compound & space group & functional & remark & net magnetization [μ_B/atom] \\
\hline
Zr$_{12}$Sn$_2$TaMoO$_{32}$ & Fmm2, #42 & r²SCAN & the magnetic order is undecided & 0.06 \\
B$_{16}$C$_9$N$_{13}$ & P$\bar{3}$, #147 & r²SCAN & - & 0.00 \\
Hf$_3$Os$_2$Pd$_2$ & I4/mmm, #139 & r²SCAN & - & 0.00 \\
Ta$_2$MnCo$_3$ & R$\bar{3}$m, #166 & r²SCAN & the magnetic order is undecided & 0.61 \\
YCuAl & P$\bar{6}$2m, #189 & r²SCAN & - & 0.00 \\
Co$_4$Ge$_3$As & P$\bar{1}$, #2 & r²SCAN & - & 0.00 \\
Mg2PtAl & P63/mmc & r²SCAN & - & 0.00 \\
CaSnTe$_2$ & P$\bar{3}$m1, #164 & HSE06+D3 & - & 0.00 \\